We ran HSE06 on r²SCAN geometries on an O atom (bonded to 1 In, 2 Ga and 1 Zn; 3.75 Å from the defect) at interstitial H (charge -1; as a hydroxyl; nearest metals Ga at 2.5 Å, Ga at 2.7 Å, In at 2.8 Å, Ga at 3.2 Å and Zn at 3.2 Å) in amorphous InGaZnO<sub>4</sub> (remark: such values missed their lab check; a learned potential made the glass; it may ionize in a larger cell; metals trap two of the electrons, and in HSE06 such forms are almost never as stable as charge +1; includes a lasting rearrangement of the glass) and found that its C_Q(¹⁷O) is 3.30 MHz.